First-principles data

[r²SCAN shifted to the HSE06 gap] n = 3 Ruddlesden-Popper Ti₃Ca₄O₁₀: direct-transition absorption onset at α = 1 × 10⁴ cm⁻¹ = 4.14 eV, calculated energy difference ΔE (absorption onset minus band gap) = 0.11 eV, direct-transition absorption onset at α = 10 × 10⁴ cm⁻¹ = 4.45 eV, direct absorption coefficient at 589 nm = 0.00 per μm, photovoltaic efficiency limit of a 0.5 μm film from direct optical transitions = 0.0 %
[r²SCAN+U shifted to the HSE06 gap] MnZnAc₂O₆ [C2/m]: direct-transition absorption onset at α = 1 × 10⁴ cm⁻¹ = 3.83 eV, calculated energy difference ΔE (absorption onset minus band gap) = 0.68 eV, direct-transition absorption onset at α = 10 × 10⁴ cm⁻¹ = 3.90 eV, direct absorption coefficient at 589 nm = 0.00 per μm, photovoltaic efficiency limit of a 0.5 μm film from direct optical transitions = 0.2 %